Computed values

With PBEsol, we obtain for Mg24Zn7TiS32 in Pm-3m a shear modulus of 52 GPa and a Young's modulus of 128 GPa. Calculations on monoclinic Ca₃Cd₂O₅ in #12 with r²SCAN+rVV10 yield a shear modulus of 67 GPa and a Young's modulus of 171 GPa. Calculations on rhombohedral FeSn(BO₃)₂ in #148 with r²SCAN+U yield a shear modulus of 66 GPa and a Young's modulus of 174 GPa. Calculations on trigonal Pt₃Ga₂Si₄ in #164 with r²SCAN yield a shear modulus of 31 GPa and a Young's modulus of 88 GPa.